## Nb6AlGa [Pm-3], neutral Al vacancy, 32-atom cell, from the pure elements
PET-MAD-S 1.6 (machine-learned potential) results
defect formation energy: 3.55 eV

## cubic Ba2YPdO6 [Fm-3m], neutral native Ba interstitial (Ba_i), 40-atom supercell, referenced to the pure elements
r²SCAN+SOC results
defect formation energy: 2.49 eV

## triclinic Sr8In2P [P-1], neutral Sr monovacancy (V_Sr) (6-fold site), 33-atom supercell, referenced to the pure elements
PET-OMAD-S (machine-learned potential) results
defect formation energy: 1.13 eV

## Ni3Cu3S8 [R-3m], neutral Ni interstitial, 28-atom cell, from the pure elements
mBEEF results
remark: doubtful: it includes the strain energy of another functional's geometry
defect formation energy: 0.15 eV

## MgCuIn4 [I4/mcm], neutral Cu vacancy, 24-atom cell, from the pure elements
rev-vdW-DF2 results
remark: doubtful: it includes the strain energy of another functional's geometry
defect formation energy: 0.38 eV

## tetragonal TiAg3Zn12 [P4/mmm], neutral Ag monovacancy (V_Ag) (site 2 of 2), 32-atom supercell, referenced to the pure elements
r²SCAN+SOC results
remark: doubtful: it includes the strain energy of another functional's geometry
defect formation energy: 0.70 eV

## Hg2AsCl2 [C2/m], neutral As interstitial, 40-atom cell, from the pure elements
PET-OMAD-S (machine-learned potential) results
defect formation energy: 0.93 eV

## orthorhombic Sr5Ga2Sb [Fmmm], neutral Sb antisite on the Ga site (Sb_Ga), 32-atom supercell, referenced to the pure elements
DFT-PBEsol results
defect formation energy: -1.77 eV

## Pd7InSb2 [I4/mmm], neutral Pd vacancy (8-fold site), 30-atom cell, from the pure elements
DFT-PBEsol results
defect formation energy: 1.06 eV

## rhombohedral Rh3Cu5 [R-3m], neutral interstitial N (N_i), 32-atom supercell, Rh-rich conditions
PET-OMAD-S (machine-learned potential) results
defect formation energy: 0.50 eV

## tetragonal MgPt3 [I4/mmm], neutral Pt antisite on the Mg site (Pt_Mg), 32-atom supercell, Mg-rich conditions
DFT-PBEsol results
defect formation energy: 2.79 eV

## rhombohedral RuNi3Si4 [R3], neutral Si monovacancy (V_Si) (next to 6 Ni, 1 Ru and 6 Si), 32-atom supercell, referenced to the pure elements
vdW-DF2 results
remark: doubtful: it includes the strain energy of another functional's geometry
defect formation energy: -1.54 eV

## MoNi14Ge [P4/mmm], neutral Ni vacancy (site 4 of 5), 32-atom cell, from the pure elements
DFT-PBEsol results
defect formation energy: 1.31 eV

## orthorhombic BaCu2Si [Pmmn], neutral native Cu interstitial (Cu_i), 32-atom supercell, referenced to the pure elements
DFT-r2SCAN results
defect formation energy: 1.55 eV

## orthorhombic TiCoAl4 [Amm2], neutral Al antisite on the Co site (Al_Co), 36-atom supercell, referenced to the pure elements
DFT-HSE06 results
remark: doubtful: it includes the strain energy of another functional's geometry
defect formation energy: 0.18 eV

## orthorhombic ordered In0.5Ga0.5As [Pmc2_1], neutral As antisite on the Ga site (As_Ga), 32-atom supercell, referenced to the pure elements
DFT-r2SCAN results
defect formation energy: 2.17 eV

## orthorhombic Y2In5Sn [Pbam], neutral In antisite on the Sn site (In_Sn), 32-atom supercell, referenced to the pure elements
MACE-MPA-0 (machine-learned potential) results
defect formation energy: 0.05 eV

## monoclinic Hf2Zr5NbN8 [P2/m], neutral Zr antisite on the Hf site (Zr_Hf), 32-atom supercell, referenced to the pure elements
DFT-HSE06 results
remark: doubtful: it includes the strain energy of another functional's geometry
defect formation energy: -0.16 eV

## tetragonal ordered Zr0.75Ti0.25N [I4/mmm], neutral N monovacancy (V_N) (next to 1 Ti and 5 Zr), 32-atom supercell, referenced to the pure elements
r²SCAN+rVV10 results
defect formation energy: 3.71 eV

## ZrCo3Ni3Ge6 [P31m], neutral Co vacancy, 39-atom cell, from the pure elements
DFT-r2SCAN results
defect formation energy: 0.65 eV

## tetragonal SrTi2Nb2O6 [P4/mmm], neutral Nb monovacancy (V_Nb), 33-atom supercell, referenced to the pure elements
vdW-DF-cx results
remark: doubtful: it includes the strain energy of another functional's geometry
defect formation energy: 2.33 eV

## tetragonal Ca3Pt4Ga4 [I-42m], neutral Ca monovacancy (V_Ca) (site 2 of 2), 33-atom supercell, referenced to the pure elements
vdW-DF results
remark: doubtful: it includes the strain energy of another functional's geometry
defect formation energy: 2.02 eV

## monoclinic GaAl5N5P [Cm], neutral N monovacancy (V_N) (site 5 of 5), 36-atom supercell, referenced to the pure elements
MACE-MPA-0 (machine-learned potential) results
defect formation energy: 4.68 eV

## hexagonal VS (vanadium(II) sulfide) [P-6m2], neutral vanadium monovacancy (v_V), 36-atom supercell, S-rich conditions
DFT-PBEsol results
defect formation energy: -1.00 eV

## Sc10Sb3As3 [P-62m], neutral Sc-on-Sb antisite, 32-atom cell, from the pure elements
DFT-HSE06 results
remark: doubtful: it includes the strain energy of another functional's geometry
defect formation energy: 3.77 eV

## LaOAt, neutral At monovacancy (V_At) in a sheet, 24-atom supercell, referenced to the pure elements
DFT-HSE06 results
remark: doubtful: it includes the strain energy of another functional's geometry
defect formation energy: 3.69 eV

## monoclinic La3InO3 [C2/m], neutral interstitial C (C_i), 28-atom supercell, referenced to the pure elements
vdW-DF results
remark: doubtful: it includes the strain energy of another functional's geometry
defect formation energy: 1.34 eV

## PdCl2, neutral Pd vacancy in a sheet, 36-atom cell, Pd-rich
SevenNet-0 (machine-learned potential) results
defect formation energy: 0.63 eV

## hexagonal Hf3B2Bi [P6_3/mmc], neutral interstitial N (N_i), 36-atom supercell, referenced to the pure elements
DFT-r2SCAN results
remark: doubtful
defect formation energy: -0.94 eV

## Ge2Si3 [Imma], neutral Ge vacancy (next to 2 Ge and 2 Si), 50-atom cell, Ge-rich
BLYP results
remark: doubtful: it includes the strain energy of another functional's geometry
defect formation energy: 2.14 eV

## rhombohedral Th3N4 (trithorium tetranitride) [R-3m], neutral native N interstitial (N_i), 28-atom supercell, N-rich conditions
DFT-HSE06 results
remark: doubtful: it includes the strain energy of another functional's geometry
defect formation energy: 2.37 eV

## orthorhombic TlGaO2 [Ima2], neutral native Ga interstitial (Ga_i), 32-atom supercell, referenced to the pure elements
DFT-r2SCAN results
defect formation energy: 2.89 eV